LDA predicts that a 2D sheet of Bi$_2$PbTe$_4$ (bilayer, 180° twist, Te above subsurface Te) (remark: doubtful) has an electron affinity of 4.67 eV.
GGA-PBEsol gives monoclinic NaAsSe$_2$ (Cm) a mean bond length at the Na site for 6-fold coordination of 2.907 Å.
SevenNet-l3i5 (machine-learned potential) predicts that monoclinic RuFeSiP (Pm) (superlattice with 2/2 periodicity) has a mean atomic volume of 12.7 Å³/atom.
r²SCAN gives Cd3HgSe2Te2 (P3m1) (remark: doubtful: the gap is so narrow that the bands may be inverted) a directional harmonic mean hole mass ⟨1/m$_h$*⟩⁻¹ of 0.128 m_0.
SevenNet-0 (machine-learned potential) predicts that TaNbAsP (Cm) (1 + 1 superlattice) has an elastic Debye temperature θ$_D$ of 338.4 K.
GGA-PBEsol predicts that orthorhombic Nb$_3$AsP$_2$ (Imm2) has a calculated bandgap energy of 0.00 eV.
r²SCAN gives orthorhombic Sn$_2$GeSiO$_8$ (Cmmm) a heat of formation of -2.05 eV atom⁻¹.
rev-vdW-DF2 predicts that a 2D sheet of PbSe (bilayer, one layer rotated by 180°, Pb at the hollow site) has a unit-cell edge length a of 4.073 Å, an average nearest-neighbour interatomic distance of 2.821 Å, a separation of the outermost nuclei along the surface normal of 5.965 Å and a center-to-center interlayer distance of 4.407 Å.